Computed values

Q: What does RPBE give for the La₃N₆V₂(001) surface [No. 139]?
A: The O adsorption energy (RPBE) is 1.125 eV.

Q: What does RPBE give for the (31-1) surface of Hf2Nb2C3 [C2/m]?
A: The O adsorption energy (RPBE) is -2.11 eV, the C adsorption energy (RPBE) is 0.44 eV and the RPBE adsorption energy of C relative to that of O is 2.56 eV.

Task: estimate the RPBE result for the Co₆FeIn₃(100) surface [No. 11].
Answer: O adsorption energy (RPBE) 0.30 eV, CO adsorption energy (RPBE) -1.32 eV and ΔE_O* − ΔE_CO* from RPBE 1.62 eV

Q: What does RPBE give for the Cu₆Sn₅(112) surface [No. 15]?
A: The O adsorption energy (RPBE) is 0.93 eV, the CO adsorption energy (RPBE) is -0.46 eV and the ΔE_O* − ΔE_CO* from RPBE is 1.40 eV.

Q: What does RPBE give for the BaPd₃Sn₂(112̄1) surface [No. 183]?
A: The O adsorption energy (RPBE) is -0.13 eV, the C adsorption energy (RPBE) is 3.43 eV and the RPBE adsorption energy of C relative to that of O is 3.553 eV.

Q: What does RPBE give for the (001) surface of W2B [I4/mcm]?
A: The O adsorption energy (RPBE) is -1.71 eV, the N adsorption energy (RPBE) is -1.78 eV and the RPBE adsorption energy of N relative to that of O is -0.071 eV.

Task: estimate the RPBE result for the (10-10) surface of Fe3GaSi2 [P6/mmm].
Answer: O adsorption energy (RPBE) -0.215 eV

Task: estimate the RPBE result for the AlPdY₂(102) surface [No. 123].
Answer: O adsorption energy (RPBE) -2.65 eV

Q: What does RPBE give for the (0001) surface of Pt2Te3 [R-3m]?
A: The O adsorption energy (RPBE) is 2.32 eV, the CO adsorption energy (RPBE) is -0.01 eV and the ΔE_O* − ΔE_CO* from RPBE is 2.331 eV.

Q: What does RPBE give for the SSb₃Sc₅(101̄0) surface [No. 193] (slab: large)?
A: The O adsorption energy (RPBE) is -2.95 eV.

Q: What does RPBE give for the (10-10) surface of GdCo3B2 [P6/mmm] (slab: large)?
A: The O adsorption energy (RPBE) is -1.612 eV.

Task: estimate the RPBE result for the (10-14) surface of ScTaC2 [R-3m].
Answer: O adsorption energy (RPBE) -0.252 eV

Q: What does RPBE give for the (0001) surface of hcp Al [P63/mmc]?
A: The O adsorption energy (RPBE) is -1.631 eV.

Q: What does RPBE give for the orthorhombic IrO₃Sr(100) surface?
A: The O adsorption energy (RPBE) is 1.403 eV.

Task: estimate the RPBE result for the CaIrSn(100) surface [No. 62] (slab: large).
Answer: O adsorption energy (RPBE) -0.25 eV

Task: estimate the RPBE result for the Au₂Si₂Th(103) surface [No. 139].
Answer: O adsorption energy (RPBE) -1.42 eV

Task: estimate the RPBE result for the CMn₂(101) surface [No. 58].
Answer: O adsorption energy (RPBE) -0.08 eV

Q: What does RPBE give for Ta₆TiW₅ [No. 71]?
A: The O adsorption energy (RPBE) is -2.74 eV and the ΔE_O* − ΔE_CO* from RPBE is -0.13 eV.

Task: estimate the RPBE result for the Al₅CoFe₄(105) surface [No. 123].
Answer: O adsorption energy (RPBE) -1.10 eV, N adsorption energy (RPBE) -0.85 eV and RPBE adsorption energy of N relative to that of O 0.255 eV

Q: What does RPBE give for the GeNbSb(001) surface [No. 129] (slab: large)?
A: The O adsorption energy (RPBE) is 0.79 eV.

Q: What does RPBE give for the PtTe₂(0001) surface [No. 164] (slab: large)?
A: The O adsorption energy (RPBE) is 2.29 eV, the CO adsorption energy (RPBE) is -0.01 eV and the ΔE_O* − ΔE_CO* from RPBE is 2.30 eV.

Task: estimate the RPBE result for the LiSb₂Te₄(0001) surface [No. 166].
Answer: O adsorption energy (RPBE) 2.03 eV, CO adsorption energy (RPBE) -0.01 eV and ΔE_O* − ΔE_CO* from RPBE 2.04 eV

Task: estimate the RPBE result for the (131) surface of ScWB3 [Cmcm].
Answer: O adsorption energy (RPBE) -2.29 eV, CO adsorption energy (RPBE) -1.58 eV and ΔE_O* − ΔE_CO* from RPBE -0.71 eV

Q: What does RPBE give for the Hf₂N₃Y(101̄2) surface [No. 164]?
A: The O adsorption energy (RPBE) is -1.188 eV.